Computed values

Task: estimate the r2SCAN + T-matrix and Boltzmann transport result for interstitial H in monoclinic HfO2 (P21/c) (charge +1, no free-carrier scattering, 1e20 defects/cm³, averaged over directions) (remark: this method missed its lab check on dopants that give free carriers; the defect's scattering is probably a little low; the host's anharmonic force constants fit less well than usual).
Answer: lattice contribution to the thermal conductivity at 200 K 20.0 W/(m·K), lattice contribution to the thermal conductivity at 400 K 9.19 W/(m·K) and lattice contribution to the thermal conductivity at 600 K 6.18 W/(m·K)

Task: estimate the r2SCAN + T-matrix and Boltzmann transport result for a N_O center in bixbyite indium sesquioxide (Ia-3) (neutral, 1 unpaired electron, 1e20 defects/cm³) (remark: this method missed its lab check; leaves out scattering by the defect's spin or reorientation).
Answer: lattice contribution to the thermal conductivity at 200 K 21.1 W/(m·K), lattice contribution to the thermal conductivity at 400 K 9.26 W/(m·K) and lattice contribution to the thermal conductivity at 600 K 6.18 W/(m·K)

Task: estimate the PBEsol (partly with r2SCAN force constants) + T-matrix and Boltzmann transport result for Ru on Si's site in 3C-SiC (F-43m) (neutral, 1e20 defects/cm³) (remark: the same calculation in r2SCAN missed its lab check; may not be converged in the phonon mesh; from a small supercell, whose images affect the defect strongly).
Answer: lattice contribution to the thermal conductivity at 200 K 276 W/(m·K), lattice contribution to the thermal conductivity at 400 K 160 W/(m·K) and lattice contribution to the thermal conductivity at 600 K 114 W/(m·K)

Q: What does HSE06 (partly with r2SCAN force constants) + T-matrix and Boltzmann transport give for an Er_Zn center in indium gallium zinc oxide (R3m) (ordered model, charge +1, no free-carrier scattering, 1e20 defects/cm³, averaged over directions) (remark: the same calculation in r2SCAN missed its lab check on dopants that give free carriers; the defect's scattering is probably a little low; the real, disordered material conducts heat much less well)?
A: The lattice contribution to the thermal conductivity at 200 K is 29.4 W/(m·K), the lattice contribution to the thermal conductivity at 400 K is 14.0 W/(m·K) and the lattice contribution to the thermal conductivity at 600 K is 9.33 W/(m·K).

Q: What does r2SCAN + T-matrix and Boltzmann transport give for a Mn_Mg center in magnesia (charge +2, 3 unpaired electrons, no free-carrier scattering, 1e20 defects/cm³) (remark: this method missed its lab check on dopants that give free carriers; the defect's scattering is probably a little low; leaves out scattering by the defect's spin or reorientation)?
A: The lattice contribution to the thermal conductivity at 200 K is 68.3 W/(m·K), the lattice contribution to the thermal conductivity at 400 K is 33.4 W/(m·K) and the lattice contribution to the thermal conductivity at 600 K is 21.8 W/(m·K).

Task: estimate the HSE06 (partly with r2SCAN force constants) + T-matrix and Boltzmann transport result for interstitial Cr in cubic BAs (F-43m) (neutral, 1e20 defects/cm³) (remark: the same calculation in r2SCAN missed its lab check; from a small supercell, whose images affect the defect strongly).
Answer: lattice contribution to the thermal conductivity at 200 K 181 W/(m·K), lattice contribution to the thermal conductivity at 400 K 100 W/(m·K) and lattice contribution to the thermal conductivity at 600 K 77.4 W/(m·K)

Q: What does r2SCAN + T-matrix and Boltzmann transport give for an Al_Ga center in beta-gallia (tetrahedral Ga site, neutral, 1e20 defects/cm³, averaged over directions) (remark: this method missed its lab check)?
A: The lattice contribution to the thermal conductivity at 200 K is 29.6 W/(m·K), the lattice contribution to the thermal conductivity at 400 K is 12.9 W/(m·K) and the lattice contribution to the thermal conductivity at 600 K is 8.40 W/(m·K).

Q: What does r2SCAN + T-matrix and Boltzmann transport give for interstitial As in beta-Si3N4 (P63/m) (charge +2, 1 unpaired electron, no free-carrier scattering, 1e20 defects/cm³, averaged over directions) (remark: this method missed its lab check on dopants that give free carriers; the defect's scattering is probably a little low; leaves out scattering by the defect's spin or reorientation; this method makes the pure crystal's conductivity far too high; rough, as an atom is too loosely held to be harmonic)?
A: The lattice contribution to the thermal conductivity at 200 K is 175 W/(m·K), the lattice contribution to the thermal conductivity at 400 K is 93.7 W/(m·K) and the lattice contribution to the thermal conductivity at 600 K is 63.1 W/(m·K).